HSE06 gives K2TlVSe4 (I-42m, No. 121) a calculated minimum direct energy gap of 2.237 eV.
HSE06 gives Ni3Sn2 (R-3m) a calculated energy band gap of 0.0 eV.